Calculated properties

Formula & Symmetry & Case & Theory & Remark & Magnetization M [Bohr magnetons per atom] \\
\hline
Mn$_{3}$OF$_{5}$ & P$\bar{1}$, no. 2 & ε$_{biax}$ = +4.5% in the (001) plane, all other strains zero & PBEsol & not the ground state & 1.56 \\
Ta$_{2}$CrC$_{3}$ & P$\bar{3}$m1, no. 164 & - & WC & - & 0.28 \\